Formula; Symmetry; System; Method; Remark; Result
InN4ScY2; No. 65; [010] axis strained uniaxially by -3%; DFT (PBEsol); without LO-TO splitting; highest-frequency Γ mode without LO–TO splitting 646 cm⁻¹
Bi5O12SbW; No. 1; (010) plane strained biaxially by +1.5%; DFT (PBEsol); without LO-TO splitting; highest-frequency Γ mode without LO–TO splitting 802 cm⁻¹
GeNb4S4Si3; No. 121; -; r2SCAN+rVV10; -; density of states within about 0.4 eV of the Fermi energy 0.427 states/eV per atom
GePb4S4Se; No. 160; -; DD-RSH-CAM+SOC; -; calculated minimum direct energy gap 0.435 eV